Q: What does HSE06 hybrid DFT give for Na15CuPt8H16F64 [C2]?
A: The calculated E_gap with SO coupling is 1.86 eV.

Task: estimate the r2SCANh result for AgCu15Si8Se16S8 [P1].
Answer: calculated E_gap with SO coupling 1.80 eV, theoretical density 4.92 g cm⁻³ and energy relative to the most stable decomposition products 29 meV atom⁻¹

Task: estimate the r2SCANh result for CdSn7Nb8O28 [C2].
Answer: calculated E_gap with SO coupling 2.83 eV, theoretical density 5.67 g cm⁻³ and energy relative to the most stable decomposition products 116 meV atom⁻¹

Task: estimate the HSE06 hybrid DFT result for Zn12ZrTi23O60 [Cm].
Answer: calculated E_gap with SO coupling 4.54 eV